{"formula": "ordered Ta1.5Nb0.5SnO6", "sg": "#1", "xc": "PBEsol0+SOC", "alloy formation enthalpy from the C2/c parent compounds Ta2SnO6 and Nb2SnO6 [meV per atom]": -0.114}